Cu3WAs2 (P-4m2, tetragonal)
functional: r²SCAN
electronic density of states near the Fermi level (within about 0.2 eV): 0.282 states/eV per atom